Computed values

formula  system  functional  remark  result
α-cristobalite SiO2(101) with 4.9 OCH3 per nm²  O atom (in OH; bonded to H, and to C of the surface; donating an H bond to O) of reacted atomic O (turned into OH (with H from the slab, on C)), coverage 0.61 per nm²  PBEsol ΔSCF on r2SCAN+rVV10 geometries  not checked against measurements; other products may be lower  O 1s BE shift from O with 2 bonded H neighbors in H2O vapor -2.65 eV
surface-fluorinated monoclinic HfO2(001) bearing 7.6 bridging fluorine atoms per square nanometer  O atom (bonded to N, and to Hf of the surface) of intact adsorbed N2O, surface concentration Γ = 0.95 nm⁻²  r2SCAN ΔSCF on r2SCAN+rVV10 geometries  not checked against measurements; one of several forms of this termination; the surface is metastable, as it has a lower form  O 1s binding energy shift relative to O bonded to N in gas-phase N2O -0.24 eV; O 1s BE shift, initial-state part (reference: O bonded to N in gas-phase N2O) 1.32 eV; final-state contribution to the O 1s core-level shift relative to O bonded to N in gas-phase N2O -1.56 eV